Computed values

With r²SCAN + spin-orbit coupling, we obtain for mobile holes (h⁺) in monoclinic SnPO3F (P2_1/c) a Seebeck coefficient at 900 K (doping 1e+18 per cm³) of 725 μV/K, a Seebeck coefficient at 900 K (doping 1e+19 per cm³) of 527 μV/K, a Seebeck coefficient at 900 K (doping 1e+20 per cm³) of 331 μV/K and a Seebeck coefficient at 900 K (doping 1e+21 per cm³) of 148 μV/K.
With r²SCAN + spin-orbit coupling, we obtain for negative charge carriers (e⁻) in orthorhombic HfCoAs (Pnma) (remark: The undoped crystal's own electrons and holes change the coefficient by 10 μV/K or more up to 10²⁰ per cm³ at 300 K, up to 10²¹ at 600 K and up to 10²¹ at 900 K, and the second set's often at heavier doping and lower temperature too. Those values hang on the overlap, and on giving electrons and holes the same relaxation time. r2SCAN can close a real gap. HSE06 gives these bands no gap) a Seebeck coefficient at 900 K (doping 1e+18 per cm³) of -44 μV/K, a Seebeck coefficient at 900 K (doping 1e+19 per cm³) of -44 μV/K, a Seebeck coefficient at 900 K (doping 1e+20 per cm³) of -49 μV/K and a Seebeck coefficient at 900 K (doping 1e+21 per cm³) of -75 μV/K.
With HSE06 + spin-orbit coupling, we obtain for holes in SrCuSb (P63/mmc) a Seebeck coefficient at 900 K (doping 1e+18 per cm³) of 63 μV/K, a Seebeck coefficient at 900 K (doping 1e+19 per cm³) of 99 μV/K and a Seebeck coefficient at 900 K (doping 1e+20 per cm³) of 109 μV/K.
Calculations on electrons in covellite CuS (P63/mmc) with r²SCAN + spin-orbit coupling (remark: The undoped crystal's own electrons and holes change the coefficient by 10 μV/K or more up to 10²¹ per cm³ at 300 K, up to 10²¹ at 600 K and up to 10²¹ at 900 K, and the second set's often at heavier doping and lower temperature too. Those values, of which some even have their sign reversed, hang on the overlap, and on giving electrons and holes the same relaxation time. r2SCAN can close a real gap. HSE06 gives these bands no gap) yield a Seebeck coefficient at 900 K (doping 1e+18 per cm³) of 24 μV/K, a Seebeck coefficient at 900 K (doping 1e+19 per cm³) of 24 μV/K, a Seebeck coefficient at 900 K (doping 1e+20 per cm³) of 24 μV/K and a Seebeck coefficient at 900 K (doping 1e+21 per cm³) of 27 μV/K.